r²SCAN with HSE06 band edges run on Sc on SiGe(110) finished: electron barrier = 0.46 eV, hole barrier = 0.58 eV
r²SCAN+rVV10 with HSE06 band edges run on TbMg(100)/Cu2CdGeTe4(001) (remark: this method failed a lab check: a barrier's change between two metals on one substrate; 4f levels left out) finished: electron barrier = 0.45 eV, hole barrier = 0.07 eV
r²SCAN with HSE06 band edges run on ScAu deposited on diamond(110) (remark: this method failed its lab check) finished: electron barrier = 4.32 eV, hole barrier = 0.97 eV
r²SCAN with HSE06 band edges run on ErPt3 deposited on SiGe(100) (remark: this method failed its lab check; 4f levels left out) finished: electron barrier = 0.76 eV, hole barrier = 0.27 eV
r²SCAN+rVV10 with HSE06 band edges run on TaTe4(100)/SrSiO3(10-1) (remark: this method failed a lab check: a barrier's change between two metals on one substrate) finished: electron barrier = 2.38 eV, hole barrier = 4.08 eV
r²SCAN+rVV10 with HSE06 band edges run on ScSi(111)/t-HfO2(100) (remark: this method failed a lab check: a barrier's change between two metals on one substrate) finished: electron barrier = 2.35 eV, hole barrier = 3.96 eV
r²SCAN with hybrid band edges run on a-SiO2 deposited on Ga2AsP (remark: a learned potential made the glass; this method failed its lab check) finished: electron barrier = 3.766 eV, hole barrier = 4.249 eV
hybrid DFT (HSE06) run on S substituting for As at the Pt(001)/GaAs(001) interface, 1.56·10¹⁴ at./cm² (remark: an idealized interface; the same calculation in r2SCAN failed its lab check on Si and Ge) finished: electron barrier = 0.62 eV, hole barrier = 0.73 eV
r²SCAN with HSE06 band edges run on Pt5Ga3 deposited on O-terminated diamond(110) (remark: this method failed its lab check) finished: electron barrier = 3.00 eV, hole barrier = 2.30 eV
r²SCAN+rVV10 with HSE06 band edges run on Ti3InN(111)/ZrSe2(0001) (remark: this method failed a lab check: a barrier's change between two metals on one substrate) finished: electron barrier = 0.13 eV, hole barrier = 0.71 eV
r²SCAN+rVV10 with HSE06 band edges run on TaNi2(112)/GeS(100) (remark: this method failed a lab check: a barrier's change between two metals on one substrate) finished: electron barrier = 0.80 eV, hole barrier = 0.89 eV
r²SCAN+rVV10 with HSE06 band edges run on 1L GeSe in contact with TiC(100) (remark: the sheet didn't stay whole; this method failed a lab check: a barrier's change between two contacts, against spectra) finished: electron barrier = 1.536 eV, hole barrier = 0.335 eV
r²SCAN with HSE06 band edges run on VN deposited on c-BN(110) (remark: this method failed its lab check) finished: electron barrier = 3.20 eV, hole barrier = 2.58 eV
r²SCAN with HSE06 band edges run on CaSn3 deposited on SiGe(100) (remark: this method failed its lab check) finished: electron barrier = 0.58 eV, hole barrier = 0.46 eV
r²SCAN+rVV10 with HSE06 band edges run on ScAl3(111)/MgAl2Se4(0001) (remark: this method failed a lab check: a barrier's change between two metals on one substrate) finished: electron barrier = 0.54 eV, hole barrier = 1.42 eV
r²SCAN with hybrid band edges run on a-Si0.6Al0.4O0.4N0.93 deposited on 4H-SiC (remark: a learned potential made the glass; this method failed a lab check: barrier for electrons) finished: electron barrier = 1.397 eV